DFT results

Np3U2O10 [P-1] by r2SCAN+U => nearest-neighbour bond length d(Np–O) 2.29 Å, nearest-neighbour bond length d(U–O) 2.29 Å
HgK3F7 [Cm] by DFT (r2SCAN) => nearest-neighbour bond length d(Hg–F) 2.09 Å, shortest F–F bond length 2.42 Å, nearest-neighbour bond length d(K–F) 2.56 Å
LiBrO4·3H2O [P63mc] by r2SCAN+rVV10 => nearest-neighbour bond length d(H–O) 0.97 Å, nearest-neighbour bond length d(Br–O) 1.62 Å, nearest-neighbour bond length d(Li–O) 2.09 Å
Al3AuIr2Hf3 [P-62m] by DFT (r2SCAN) => nearest-neighbour bond length d(Au–Al) 2.62 Å, nearest-neighbour bond length d(Ir–Al) 2.67 Å, nearest-neighbour bond length d(Hf–Ir) 2.80 Å
UGaSrO5 [C2/c] by r2SCAN+U => nearest-neighbour bond length d(Ga–O) 1.85 Å, nearest-neighbour bond length d(U–O) 2.12 Å, nearest-neighbour bond length d(Sr–O) 2.45 Å
Sr2LiGe3 [Pnnm] by DFT (r2SCAN) => shortest Ge–Ge bond length 2.47 Å, nearest-neighbour bond length d(Li–Ge) 2.79 Å, nearest-neighbour bond length d(Sr–Ge) 3.10 Å
ScAcTl2Te4 [P2/m] by r2SCAN+rVV10 => nearest-neighbour bond length d(Sc–Te) 2.99 Å, nearest-neighbour bond length d(Ac–Te) 3.27 Å, nearest-neighbour bond length d(Tl–Te) 3.34 Å
In6Ni4Y [I-42m] by DFT (r2SCAN) => nearest-neighbour bond length d(Ni–In) 2.55 Å, shortest Ni–Ni bond length 2.55 Å, nearest-neighbour bond length d(Y–Ni) 3.20 Å
PtNb2Ta5 [C2/m] by DFT (r2SCAN) => nearest-neighbour bond length d(Ta–Nb) 2.79 Å, shortest Ta–Ta bond length 2.82 Å, nearest-neighbour bond length d(Ta–Pt) 2.84 Å
Nb7Te6 [P-1] by DFT (r2SCAN) => shortest Nb–Nb bond length 2.73 Å, nearest-neighbour bond length d(Nb–Te) 2.75 Å
HgRa2F6 [Immm] by DFT (r2SCAN) => nearest-neighbour bond length d(Hg–F) 2.40 Å, nearest-neighbour bond length d(Ra–F) 2.69 Å
IrCu2Cl8 [P-1] by r2SCAN+rVV10 => nearest-neighbour bond length d(Cu–Cl) 2.24 Å, nearest-neighbour bond length d(Ir–Cl) 2.32 Å
CsCaZnF6 [C2/m] by DFT (r2SCAN) => nearest-neighbour bond length d(Zn–F) 1.88 Å, nearest-neighbour bond length d(Ca–F) 2.18 Å, nearest-neighbour bond length d(Cs–F) 2.94 Å
GaIr2Li4Si [P-4m2] by DFT (r2SCAN) => nearest-neighbour bond length d(Ir–Si) 2.48 Å, nearest-neighbour bond length d(Li–Ir) 2.48 Å, nearest-neighbour bond length d(Li–Ga) 2.54 Å, shortest Li–Li bond length 2.54 Å
SmTl2P2S7 [C2/c] by r2SCAN+rVV10 => nearest-neighbour bond length d(P–S) 2.00 Å, nearest-neighbour bond length d(Sm–S) 2.84 Å, nearest-neighbour bond length d(Tl–S) 3.15 Å
Li3PaO4 [I4/mmm] by DFT (r2SCAN) => nearest-neighbour bond length d(Pa–O) 2.04 Å, nearest-neighbour bond length d(Li–O) 2.10 Å